According to r²SCAN+rVV10, a freestanding HfO2 membrane with (-111) faces and 6 cation layers, derived from the monoclinic P21/c polymorph (2x1 cell, bare film, La-doped at 2 Hf sites with 1 O vacancy, cell area 87 Å², dopants in the 2nd cation layer) (remark: this method missed its lab check) has an energy of segregation from the slab's innermost layers (negative when energetically favourable) of -0.131 eV per La.